Simulation summary

With B3LYP, we obtain for trigonal Zn₅HgSe₃Te₃ in P3m1, #156 a calculated minimum direct band gap of 1.444 eV.
With HSE06, we obtain for Na2HfCl4Br2 in C2/m a calculated minimum direct band gap of 5.152 eV.
Calculations on Na2SrSe2 in P-3m1 with HSE06 yield a calculated minimum direct band gap of 3.335 eV and a directionally averaged hole effective mass (harmonic mean) of 1.323 m0.
With rSCAN, we obtain for monoclinic C₁₂H₆N₂O₂S₂ in P2₁/c, #14 (at 6 GPa) a calculated minimum direct band gap of 0.935 eV.